DFT results

The (S_O + Sr_Hf) complex in monoclinic hafnium oxide in P21/c, no. 14 (charge -1, spin 1/2, on the O site with 3 Hf at a mean 2.08 Å, about C1 symmetry, nucleus: Sr with 6 O at 2.27 to 2.47 Å and 1 S at 2.92 Å, part of the defect, 2.92 Å from the atom with the most spin) was studied in PBEsol on HSE06 geometries (remark: this charge is never the stable one; the isotropic part lacks core polarization), where its isotropic ⁸⁷Sr hyperfine coupling a equals -3.73 MHz and its axial ⁸⁷Sr hyperfine coupling b (A∥ = a + 2b) equals -2.06 MHz.